Computed values

- WMoSe4 [P-6m2]: rVV10 shear modulus (VRH average) 32.31 GPa, Hill-averaged Young's modulus 79.90 GPa, single-crystal elastic constant C11 168.5 GPa, single-crystal elastic constant C12 39.65 GPa, single-crystal elastic constant C13 14.08 GPa, single-crystal elastic constant C33 55.44 GPa
- Cd₃ZnS₂Te₂ [Pm]: DFT (PBE) mean nearest-neighbour (NN) distance of tellurium for a coordination number of 4 2.759 Å
- Ni₂SeS [R3m], 1/1 superlattice: r2SCAN meta-GGA density ρ 6.465 g/cm3, mean nearest-neighbour distance 2.282 Å, lattice parameter a 9.732 Å, cell parameter along the c axis 6.437 Å, mean nearest-neighbour (NN) distance of sulfur for a coordination number of 5 2.299 Å, mean nearest-neighbour (NN) distance of selenium for a coordination number of 5 2.396 Å
- In₂IBr [C2/m], 2/2 superlattice: DFT (PBEsol) (remark: doubtful) static k value 40.5
- LaCuSn [P6₃/mmc]: r2SCAN meta-GGA (remark: doubtful: the average over energy may be far from the value at the Fermi level itself, and can even change the other way) density of states N(E) averaged over approximately EF ± 0.4 eV 0.338 states/eV per atom
- molybdenum ditelluride, isolated sheet, bilayer, 180° twist, Te on top of Te: HSE06@PBE (remark: doubtful: the step to a band edge, which was taken from another method's bands, may not hold here) CBM depth below vacuum 3.44 eV
- NiClBr, isolated sheet, bilayer, 180° twist, Cl on top of Ni: DFT-LDA maximum local spin moment 1.335 μB, interlayer binding energy Eb of the two sheets 0.181 J/m2
- Ga2Al2Se3S3 [P1], 2 + 2 superlattice: PET-OMat-S (machine-learned potential) enthalpy of formation -0.78 eV atom⁻¹
- SnGeSe₂ [Cm]: DFT (PBE) mean nearest-neighbour (NN) distance of selenium for a coordination number of 6 2.966 Å
- Hg₂Zn₂TeSSe₂ [P3m1], 3/3 superlattice: DFT (PBEsol) calculated bandgap energy 0.00 eV
- Al₂SeS, isolated sheet, bilayer, parallel stacking, Se over Al: PBE+D3(BJ) interlayer binding energy Eb of the two sheets 0.272 J/m2
- MnNi₃Zn₄ [P4/mmm]: DFT (PBE) magnetic moment 0.37 μB/atom
- ZnHgSTe [P3m1]: PET-OMat-S (machine-learned potential) bulk modulus B 45 GPa
- BaNi₂As₂ [C2/m]: DFT (PBE) volume per atom 20.3 Å3/atom
- Ta₂Mo [Fmmm]: DFT (PBE) lattice parameter a 3.243 Å, cell parameter along the b axis 4.734 Å, cell parameter along the c axis 13.59 Å, density ρ 14.58 g/cm3, mean nearest-neighbour distance 2.739 Å, mean nearest-neighbour (NN) distance of tantalum for a coordination number of 14 3.028 Å
- rock-salt scandium nitride [Fm-3m]: r2SCAN meta-GGA longitudinal wave velocity of the polycrystalline aggregate 10.09 km s⁻¹, polycrystalline transverse sound velocity 6.260 km s⁻¹, θD from elastic constants 913.6 K; vs experiment: Debye temperature = 721 K
- Ti₄CoNiCu₂ [P2₁/m], 2/2 superlattice: PET-OMat-S (machine-learned potential) enthalpy of formation -0.20 eV atom⁻¹
- GaAlBiSb [P3m1], 1 + 1 superlattice: DFT (PBEsol) enthalpy of formation 0.01 eV atom⁻¹
- CoIr [P-3m1], 2/2 superlattice: r2SCAN meta-GGA density of states N(E) averaged over approximately EF ± 0.4 eV 0.967 states/eV per atom, spin polarization P close to the Fermi level -9.71 %, maximum local spin moment 1.929 μB
- Ge₂Sb₂S₅, isolated sheet: rev-vdW-DF2 IP 5.74 eV
- CdMg₃Se₂S₂ [Cm], 1/1 superlattice: DFT (PBEsol) volume per atom 24.8 Å3/atom
- MnCdPI [P3m1]: DFT (PBE) lattice parameter a 3.904 Å, cell parameter along the c axis 7.183 Å, density ρ 5.695 g/cm3, mean nearest-neighbour distance 2.679 Å, mean nearest-neighbour (NN) distance of phosphorus for a coordination number of 3 2.425 Å
- CsRbSnCl₆ [F-43m], 1/1 superlattice: DFT (PBEsol) enthalpy of formation -1.58 eV atom⁻¹
- TaSTe, isolated sheet, bilayer, 180° twist, S on top of Te: r2SCAN meta-GGA density of states N(E) averaged over approximately EF ± 0.2 eV 0.716 states/eV per atom